Simulation summary

r2SCAN+rVV10 run on amorphous SiO2 with 4.1 OH per nm², gain peak (mostly the O-H stretch of OH bonded to Si) in the infrared difference spectrum (after less before, reacting groups only, field normal to the surface, 20 cm-1 line width) of the step O-H* + O-HfI3* → (O)2HfI2* + HI (earlier: HfI4 binds at O-H and loses I as HI), 1.5 nm² cell (remark: such values missed their lab check in r2SCAN+rVV10; one small patch, and a learned potential made the glass; the product may have lower forms) finished: harmonic wavenumber = 3797 cm-1